(-111)-oriented monoclinic ZrO2 after surface hydroxylation (4.5 × 10¹⁴ OH/cm² in bridging sites), surface O atom (bonded to 3 Zr, and to Hf of the adsorbate; 0.8 Å below the adsorbate-free surface's top heavy atom) beside intact adsorbed Hf(NEtMe)4, at a coverage of 0.75/nm²
functional: r²SCAN+rVV10
remark: at best metastable, as a reacted form is lower; a bond of the surface opens
shortest bond length O-Zr: 2.17 Å
longest bond length O-Zr: 2.28 Å
bond length O-Hf (to the adsorbate): 2.42 Å